Calculated properties

Q: What does harmonic transition-state theory on rev-vdW-DF2 give for the reaction SiHCl3* → SiHCl2* + Cl* on Si-terminated PtSi(011) (axes b < a < c) precovered with 3.8 CH2CHCH2 per nm² (1.58 nm² cell) (remark: this method missed its lab check on clean surfaces' barriers; the barrier may be too high, as the path starts above the reactants' lowest state; the layer rearranges into a higher form than its reference, and a lower one may exist; DFT didn't follow the whole path)?
A: The lg(k_fwd/s⁻¹) at 200 °C is -4.6, the lg(k_fwd/s⁻¹) at 300 °C is -1.8, the lg(k_fwd/s⁻¹) at 400 °C is 0.1, the log10 of the backward rate constant in site⁻¹ s⁻¹ at 300 °C and unit coverages is -8.2 and the log10 of the reactive sticking probability at 300 °C, assuming no blocking by the layer is -14.5.

Task: estimate the r²SCAN ΔSCF result for an O atom (neighbours Zn at 1.87 Å (which has 3 O), Zn at 1.94 Å (4 O), Zn at 2.03 Å (4 O), Zn at 2.14 Å (4 O); 2.28 Å from the defect) at an O vacancy (charge +2; the missing O was bonded to 1 In and 2 Zn; nearest metals Zn at 2.1 Å, Zn at 2.1 Å, In at 2.5 Å, In at 3.4 Å and Zn at 3.5 Å) in amorphous In-Zn-O with In:Zn = 1:1 (remark: not checked against measurements; a learned potential made the glass; without the cell's charged background, about 0.2 eV higher per unit of positive charge).
Answer: ΔEB(O 1s) with respect to the pristine-film O average 0.60 eV

Q: What does r²SCAN+rVV10 give for polar orthorhombic (Pca21) HfO2 with Mg on 6.25% of the cation sites and compensating vacancies on 3.12% of the O sites ((111) film at -2% biaxial strain, one quasi-random Hf30Mg2O62 cell)?
A: The volume per cation site is 32.38 Å³, the mean displacement of the anions along the polar axis from the cubic fluorite positions is 0.256 Å and the σ∥ (mean in-plane stress, tensile positive) is -7.7 GPa.

Q: What does HSE06 on r²SCAN+rVV10 geometries give for polar orthorhombic (Pca21) HfO2 with Al on 3.12% of the cation sites and P on 3.12% of the cation sites (stress-free, one quasi-random Hf30AlPO64 cell, uniform polarization reversal with oxygen crossing the cation planes, through Pbcm) (remark: not checked against measurements; a more distorted form of the stress-free polar phase is lower)?
A: The polarization reversal barrier is 193.8 meV per formula unit.

Q: What does a mean-field microkinetic model on optB88-vdW//rev-vdW-DF2 (worse than guessing on published processes) give for thermal ALD of CoAl on Al/Co-terminated CoAl(110) from Co(tmeda)Cl2, then Al(CH3)3 (doses: 10 Pa for 2 s then 100 Pa for 10 s, with 5 s purges, tmeda: tetramethylethylenediamine) (remark: this model missed its lab check; the model has no sink for the precursor's carbon, so any that stays limits growth; no growth of CoAl, with solid C favoured; that may be false, as this functional puts deposition too far uphill; not yet steady)?
A: The net Al deposition per ALD cycle at 200 °C is 0.051 atoms/nm² and the net Co deposition per ALD cycle at 200 °C is 0.00 atoms/nm².

Task: estimate the DD-RSH-CAM result for Ba on Sb's site in orthorhombic Sb2Se3 (Pnma) (on the 4c site with 6 Se neighbours at a mean 2.95 Å).
Answer: nearest-neighbor Ba-Se distance (charge state +1) 3.15 Å, off-center displacement of Ba (charge state +1) 0.73 Å, nearest-neighbor Ba-Se distance (charge state -1) 3.16 Å and off-center displacement of Ba (charge state -1) 0.51 Å

Q: What does RPBE//rev-vdW-DF2 give for the reaction Rh(EtCp)(cod)(g) + 9/2 CH3OH(g) → Rh(s) + 15/2 C2H4(g) + 9/2 HCHO(g) (cod: 1,5-cyclooctadiene) (remark: this method missed its lab check, putting depositions too far uphill)?
A: The reaction energy (electronic) is 5.70 eV, the ΔG_rxn (200 °C, each gas at 1 bar) is -0.48 eV, the ΔG_rxn (300 °C, each gas at 1 bar) is -1.59 eV and the ΔG_rxn (400 °C, each gas at 1 bar) is -2.68 eV.

Task: estimate the optB88-vdW//rev-vdW-DF2 result for AlH(CH3)2* → Al(CH3)2* + H* on Br-precovered, Al-terminated Al3Ta(110) (7.2 Br/nm²) (1.4 nm² cell) (remark: the same calculation in rev-vdW-DF2 missed its lab check on clean surfaces' barriers; the surface itself rearranges; the layer rearranges into a lower form than its reference; the layer has a lower arrangement that the search missed; the barrier may be too high, as the path starts above the reactants' lowest state; the saddle has no imaginary mode on a rigid slab; counts from the reactant's rearranged layer; the top may be too high, as its layer is in a higher form than the reactant's; may include a further rebuilding of the surface).
Answer: activation energy (Ea) relative to the adsorbed reactant state 1.27 eV